Computed values

1. PtCl₂(CO)₂ adsorbed on silicon-terminated PtSi(011) (lattice axes b < a < c) with a precoverage of 5.7 I per nm², lateral cell area: 1.58 nm²: rev-vdW-DF2 (remark: the surface itself rearranges; it may split as it lands) platinum–carbon bond length in the adsorbate 1.89 Å, carbon–oxygen bond length in the adsorbate 1.14 Å, d_max(Pt-Cl) within the adsorbate 2.31 Å